Simulation summary

According to r²SCAN+rVV10, Fm-3m Xe(111) on Fd-3m Ge(111), fit 3 has a W_sep of 0.157 J m-2, a d_min (film–substrate) of 3.68 Å and an interface dipole of -0.394 eV.
At the r²SCAN+rVV10 level, Cmcm YSi(010) on P63/mmc V2GaC(0001) shows a W_sep of 2.61 J m-2, a d_min (film–substrate) of 2.50 Å and a contact potential difference Φ(YSi) − Φ(V2GaC) of -2.41 eV.
At the r²SCAN+rVV10 level, cubic Pb(110) on trigonal GaPO4(10-12) (remark: this method failed a lab check: work of separation) shows a W_sep of 1.07 J m-2.
At the r²SCAN+rVV10 level, Pmmn RuB2(110) on I-42d MgGeAs2(110) (remark: this method failed a lab check: work of separation) shows a W_sep of 1.80 J m-2.
At the r²SCAN+rVV10 level, P63/mmc Zr(10-10) on I4/mcm BaTe2(112) (remark: this method failed a lab check: work of separation) shows a W_sep of 2.22 J m-2.
At the r²SCAN+rVV10 level, orthorhombic GeSe(001) on monoclinic SrNb2O6(010) shows a W_sep of 0.656 J m-2, a d_min (film–substrate) of 1.92 Å and an interface dipole of 0.381 eV.
According to r²SCAN+rVV10, Amm2 BaTiO3(100) on R-3m TlBiS2(01-12) has a W_sep of 0.895 J m-2, a d_min (film–substrate) of 2.45 Å and an interface dipole of -0.359 eV.
According to r²SCAN+rVV10, C2/m Gd3BiO3(001) on P63/mmc MoSe2(0001), fit 2 has a W_sep of 0.672 J m-2, a d_min (film–substrate) of 3.02 Å and an interface dipole of -1.73 eV.
At the r²SCAN+rVV10 level, rhombohedral YOF(0001) on cubic HgF2(111) shows a W_sep of 1.29 J m-2, a d_min (film–substrate) of 2.34 Å and an interface dipole of 0.0738 eV.
According to r²SCAN+rVV10, cubic HfRu(110) on hexagonal Pd2Ge(10-10) has a W_sep of 3.69 J m-2, a d_min (film–substrate) of 2.51 Å and a contact potential difference Φ(HfRu) − Φ(Pd2Ge) of -0.0773 eV.
According to r²SCAN+rVV10, cubic PbSe(111) on trigonal Si3N4(10-10) has a W_sep of 1.60 J m-2, a d_min (film–substrate) of 2.22 Å and an interface dipole of -1.21 eV.
At the r²SCAN+rVV10 level, orthorhombic ScSi(001) on tetragonal Mo5Si3(100) shows a W_sep of 3.17 J m-2, a d_min (film–substrate) of 2.36 Å and a contact potential difference Φ(ScSi) − Φ(Mo5Si3) of -0.707 eV.
According to r²SCAN+rVV10, hexagonal ZnO(11-20) on orthorhombic InPO4(011) has a W_sep of 1.17 J m-2, a d_min (film–substrate) of 1.93 Å and an interface dipole of -0.488 eV.
According to r²SCAN+rVV10, cubic CoSi(111) on cubic Na2Se(111) (remark: this method failed a lab check: work of separation) has a W_sep of 0.623 J m-2.
At the r²SCAN+rVV10 level, cubic GaP(111)B on GaSe(0001) [P-6m2] shows a W_sep of 0.385 J m-2, a d_min (film–substrate) of 2.54 Å and an interface dipole of 0.851 eV.
According to r²SCAN+rVV10, a W(110)/Ta-terminated ε-Fe2N-structured Ta2N(10−11) stack has a W_sep of 5.07 J m-2, an interfacial work of adhesion (bounded above by 2γ of the metal) of 5.07 J m-2, an equilibrium contact angle of 72.8 ° and an interfacial spacing d of 1.92 Å.
According to r²SCAN+rVV10, rhombohedral TlBiTe2(0001) on InSe(0001) [P-6m2] has a W_sep of 0.184 J m-2, a d_min (film–substrate) of 3.25 Å and an interface dipole of -0.207 eV.
At the r²SCAN+rVV10 level, cubic SrS(100) on monoclinic Ga2O3(100) shows a W_sep of 0.514 J m-2, a d_min (film–substrate) of 2.58 Å and an interface dipole of -0.833 eV.
According to r²SCAN+rVV10, hexagonal La(0001) on cubic AlAs(110) (remark: this method failed a lab check: work of separation) has a W_sep of 1.92 J m-2.
According to r²SCAN+rVV10, cubic Na(110) on orthorhombic MoP2(111), coincidence cell 4 has a W_sep of 1.35 J m-2, a d_min (film–substrate) of 2.78 Å and a contact potential difference Φ(Na) − Φ(MoP2) of -1.90 eV.
According to r²SCAN+rVV10, orthorhombic ZrSi2(021) on cubic TaN(100) has a W_sep of 2.03 J m-2, a d_min (film–substrate) of 2.07 Å and a contact potential difference Φ(ZrSi2) − Φ(TaN) of 1.82 eV.
At the r²SCAN+rVV10 level, P63/mmc BN(0001) on R-3m SrUO4(01-12) shows a W_sep of 0.423 J m-2, a d_min (film–substrate) of 1.53 Å and an interface dipole of 0.643 eV.
According to r²SCAN+rVV10, orthorhombic V2C(010) on hexagonal V2GaC(0001) has a W_sep of 5.12 J m-2, a d_min (film–substrate) of 2.12 Å and a contact potential difference Φ(V2C) − Φ(V2GaC) of -1.22 eV.
At the r²SCAN+rVV10 level, Im-3m Ta(110) on Fm-3m Au(111), fit 4 shows a W_sep of 4.07 J m-2, a d_min (film–substrate) of 2.73 Å and a contact potential difference Φ(Ta) − Φ(Au) of -0.320 eV.
At the r²SCAN+rVV10 level, tetragonal ZrSiO4(100) on monoclinic Gd3BiO3(001) shows a W_sep of 0.787 J m-2, a d_min (film–substrate) of 2.34 Å and an interface dipole of 1.23 eV.
At the r²SCAN+rVV10 level, rhombohedral Bi(01-12) on orthorhombic MgB4(100) (remark: this method failed a lab check: work of separation) shows a W_sep of 0.625 J m-2.
According to r²SCAN+rVV10, cubic Na(110) on hexagonal Pt2Ge(10-10) has a W_sep of 1.86 J m-2, a d_min (film–substrate) of 2.86 Å and a contact potential difference Φ(Na) − Φ(Pt2Ge) of -2.11 eV.
At the r²SCAN+rVV10 level, cubic LaS(100) on orthorhombic FeP2(101) (remark: this method failed a lab check: work of separation) shows a W_sep of 2.44 J m-2.
At the r²SCAN+rVV10 level, rhombohedral Ni3S2(01-12) on cubic LaB6(111) shows a W_sep of 1.62 J m-2, a d_min (film–substrate) of 1.94 Å and a contact potential difference Φ(Ni3S2) − Φ(LaB6) of 1.38 eV.
According to r²SCAN+rVV10, cubic Pt(100) on tetragonal HfSiO4(110) (remark: this method failed a lab check: work of separation) has a W_sep of 1.02 J m-2.
At the r²SCAN+rVV10 level, cubic PbTe(100) on tetragonal MgTa2O6(100) shows a W_sep of 0.492 J m-2, a d_min (film–substrate) of 2.61 Å and an interface dipole of -0.344 eV.
At the r²SCAN+rVV10 level, rhombohedral PrAlO3(11-20) on cubic SrTiO3(110), coincidence cell 2 shows a W_sep of 3.52 J m-2, a d_min (film–substrate) of 1.90 Å and an interface dipole of 0.286 eV.